First-principles data

bare (-111) surface of monoclinic HfO2, reaction SiMe3(NHSiMe3) → SiMe3* + NHSiMe3* (dissociative adsorption), computational cell spanning 1.31 nm^2 by r2SCAN+rVV10 (remark: charges from the smooth valence density) => Bader charge on the reacting Hf atom in the transition state 2.65 e, Bader charge on the reacting O atom in the transition state -1.42 e, Bader charge on the reacting Si atom in the transition state 2.89 e, Bader charge on the reacting N atom in the transition state -1.85 e
HfF4 (-111) surface, ligand transfer F* + SiCl2(CH3)2 → Cl* + SiFCl(CH3)2, which hands Cl to a top Hf atom (originally bonded to 6 F), in-plane supercell area: 1.78 nm2 by r2SCAN+rVV10 => Bader charge of the reacting Hf atom at the transition state 2.87 e, Bader charge of the reacting F atom at the transition state -0.81 e, Bader charge of the reacting Si atom at the transition state 2.95 e, Bader charge of the reacting Cl atom at the transition state -0.68 e